{"formula": "wurtzite gallium mononitride", "sg": "P63mc, No. 186", "case": "H_{i}-F_{i} complex, charge 0, Cs symmetry, atom: the defect's F, with 1 H, 3 Ga and 5 N as neighbours", "xc": "r2SCAN meta-GGA", "on-site force constant along the stiffest axis (all other atoms fixed) [eV/Å²]": 15.0, "middle eigenvalue of the on-site force-constant matrix with all other atoms held fixed [eV/Å²]": 10.6, "on-site force constant along the softest direction (all other atoms fixed) [eV/Å²]": 9.66}
{"formula": "monoclinic hafnium(IV) oxide", "case": "Ta_{Hf}-C_{O} complex, charge -1, at a 4-fold site of O, C1 symmetry, atom: the defect's C, with 1 Ta, 3 Hf and 3 O as neighbours", "xc": "r2SCAN meta-GGA", "on-site force constant along the stiffest axis (all other atoms fixed) [eV/Å²]": 33.2, "middle eigenvalue of the on-site force-constant matrix with all other atoms held fixed [eV/Å²]": 18.1, "on-site force constant along the softest direction (all other atoms fixed) [eV/Å²]": 15.9}
{"formula": "β-gallium sesquioxide", "sg": "C2/m, No. 12", "case": "Ca_{Ga}-C_{O} complex, charge 0, at a 6-fold site of Ga and a 3-fold site of O, C1 symmetry, atom: the defect's C, with 1 O, 2 Ga and 1 Ca as neighbours", "xc": "r2SCAN meta-GGA", "on-site force constant along the stiffest axis (all other atoms fixed) [eV/Å²]": 29.9, "middle eigenvalue of the on-site force-constant matrix with all other atoms held fixed [eV/Å²]": 24.5, "on-site force constant along the softest direction (all other atoms fixed) [eV/Å²]": 8.22}
{"formula": "diamond cubic elemental silicon", "case": "H_{i}-Pt_{Si} complex, charge 0, Cs symmetry, atom: the defect's H, with 1 Pt as neighbours", "xc": "r2SCAN meta-GGA", "on-site force constant along the stiffest axis (all other atoms fixed) [eV/Å²]": 14.6, "middle eigenvalue of the on-site force-constant matrix with all other atoms held fixed [eV/Å²]": 1.15, "on-site force constant along the softest direction (all other atoms fixed) [eV/Å²]": 1.13, "harmonic ZPE(H) − ZPE(D) [meV]": 56}
{"formula": "β-Si3N4", "sg": "P63/m", "case": "C on N's site next to C on Si's site, charge -1, Cs symmetry, atom: one of the defect's two C, with 1 C and 2 N as neighbours", "xc": "r2SCAN meta-GGA", "remark": "further local modes may be missing", "on-site force constant along the stiffest axis (all other atoms fixed) [eV/Å²]": 60.3, "middle eigenvalue of the on-site force-constant matrix with all other atoms held fixed [eV/Å²]": 33.1, "on-site force constant along the softest direction (all other atoms fixed) [eV/Å²]": 13.9}
{"formula": "quartz (silicon(IV) oxide)", "sg": "P3221, No. 154", "case": "C_{Si}-C_{O} complex, charge 0, C1 symmetry, atom: the defect's C nearest to C, with 1 C, 1 O and 1 Si as neighbours", "xc": "r2SCAN meta-GGA", "on-site force constant along the stiffest axis (all other atoms fixed) [eV/Å²]": 62.7, "middle eigenvalue of the on-site force-constant matrix with all other atoms held fixed [eV/Å²]": 41.2, "on-site force constant along the softest direction (all other atoms fixed) [eV/Å²]": 9.02}
{"formula": "cubic diindium trioxide", "case": "point defect O_{i}, charge +1, C1 symmetry, atom: the defect's O, with 1 O and 2 In as neighbours", "xc": "r2SCAN meta-GGA", "on-site force constant along the stiffest axis (all other atoms fixed) [eV/Å²]": 33.8, "middle eigenvalue of the on-site force-constant matrix with all other atoms held fixed [eV/Å²]": 10.4, "on-site force constant along the softest direction (all other atoms fixed) [eV/Å²]": 2.40}
{"formula": "HfZrO4", "sg": "Pc", "case": "F on O's site next to interstitial H, polar orthorhombic phase, Hf and Zr in alternate (001) planes, charge -2, at a 3-fold site of O, C1 symmetry, atom: the defect's H, with 2 Zr, 1 Hf, 3 O and 1 F as neighbours", "xc": "r2SCAN meta-GGA", "on-site force constant along the stiffest axis (all other atoms fixed) [eV/Å²]": 10.7, "middle eigenvalue of the on-site force-constant matrix with all other atoms held fixed [eV/Å²]": 6.01, "on-site force constant along the softest direction (all other atoms fixed) [eV/Å²]": 2.43, "harmonic ZPE(H) − ZPE(D) [meV]": 68}
{"formula": "anatase titanium(IV) oxide", "sg": "I41/amd, No. 141", "case": "H_{i}-N_{O} complex, charge 0, Cs symmetry, atom: the defect's N, with 1 H and 3 Ti as neighbours", "xc": "r2SCAN meta-GGA", "on-site force constant along the stiffest axis (all other atoms fixed) [eV/Å²]": 42.5, "middle eigenvalue of the on-site force-constant matrix with all other atoms held fixed [eV/Å²]": 24.0, "on-site force constant along the softest direction (all other atoms fixed) [eV/Å²]": 12.2}
{"formula": "α-Al2O3", "sg": "R-3c", "case": "C on O's site next to Ca on Al's site, charge +1, C1 symmetry, atom: the defect's C, with 2 O, 2 Al and 1 Ca as neighbours", "xc": "r2SCAN meta-GGA", "on-site force constant along the stiffest axis (all other atoms fixed) [eV/Å²]": 33.7, "middle eigenvalue of the on-site force-constant matrix with all other atoms held fixed [eV/Å²]": 24.7, "on-site force constant along the softest direction (all other atoms fixed) [eV/Å²]": 13.3}
{"formula": "4H-SiC", "sg": "P63mc", "case": "Cl on C's site next to interstitial H, 4H polytype, charge -1, C1 but nearly Cs symmetry, atom: the defect's H, with 4 Si as neighbours", "xc": "r2SCAN meta-GGA", "on-site force constant along the stiffest axis (all other atoms fixed) [eV/Å²]": 17.3, "middle eigenvalue of the on-site force-constant matrix with all other atoms held fixed [eV/Å²]": 7.19, "on-site force constant along the softest direction (all other atoms fixed) [eV/Å²]": 7.08, "harmonic ZPE(H) − ZPE(D) [meV]": 89}
{"formula": "hafnium(IV) silicate", "sg": "I41/amd, No. 141", "case": "H_{i}-Si_{Hf} complex, charge -1, C1 symmetry, atom: the defect's Si, with 1 H and 3 O as neighbours", "xc": "r2SCAN meta-GGA", "on-site force constant along the stiffest axis (all other atoms fixed) [eV/Å²]": 47.8, "middle eigenvalue of the on-site force-constant matrix with all other atoms held fixed [eV/Å²]": 36.1, "on-site force constant along the softest direction (all other atoms fixed) [eV/Å²]": 22.6}
{"formula": "cubic Sc2O3", "sg": "Ia-3", "case": "Mg on Sc's site next to N on O's site, charge +2, C1 symmetry, atom: the defect's N, with 1 O, 1 Mg and 2 Sc as neighbours", "xc": "r2SCAN meta-GGA", "on-site force constant along the stiffest axis (all other atoms fixed) [eV/Å²]": 55.6, "middle eigenvalue of the on-site force-constant matrix with all other atoms held fixed [eV/Å²]": 5.18, "on-site force constant along the softest direction (all other atoms fixed) [eV/Å²]": 2.31}
{"formula": "zinc-blende InP", "sg": "F-43m", "case": "N on P's site, charge 0, Td symmetry, atom: the defect's N, with 4 In as neighbours", "xc": "r2SCAN meta-GGA", "on-site force constant along the stiffest axis (all other atoms fixed) [eV/Å²]": 9.31, "middle eigenvalue of the on-site force-constant matrix with all other atoms held fixed [eV/Å²]": 9.31, "on-site force constant along the softest direction (all other atoms fixed) [eV/Å²]": 9.29}
{"formula": "indium gallium zinc oxide", "sg": "P2/m, No. 10", "case": "point defect Si_{Ga}, Ga and Zn ordered in rows, charge +1, Cs symmetry, atom: the defect's Si, with 4 O as neighbours", "xc": "r2SCAN meta-GGA", "on-site force constant along the stiffest axis (all other atoms fixed) [eV/Å²]": 44.1, "middle eigenvalue of the on-site force-constant matrix with all other atoms held fixed [eV/Å²]": 41.6, "on-site force constant along the softest direction (all other atoms fixed) [eV/Å²]": 28.9}
{"formula": "wurtzite BeO", "sg": "P63mc", "case": "B on Be's site next to Li on Be's site, charge 0, Cs symmetry, atom: the defect's Li, with 4 O as neighbours", "xc": "r2SCAN meta-GGA", "on-site force constant along the stiffest axis (all other atoms fixed) [eV/Å²]": 10.9, "middle eigenvalue of the on-site force-constant matrix with all other atoms held fixed [eV/Å²]": 9.99, "on-site force constant along the softest direction (all other atoms fixed) [eV/Å²]": 9.33}
{"formula": "diamond (carbon)", "case": "H_{i}-Si_{C} complex, charge -1, C3v symmetry, atom: the defect's H, with 1 Si and 3 C as neighbours", "xc": "r2SCAN meta-GGA", "on-site force constant along the stiffest axis (all other atoms fixed) [eV/Å²]": 27.5, "middle eigenvalue of the on-site force-constant matrix with all other atoms held fixed [eV/Å²]": 12.9, "on-site force constant along the softest direction (all other atoms fixed) [eV/Å²]": 12.7, "harmonic ZPE(H) − ZPE(D) [meV]": 116}